Computed values

| compound | symmetry | functional | volume [Å³ per atom] |
|---|---|---|---|
| Na2Mg3P2S | P4/mmm, no. 123 | WC | 18.9 |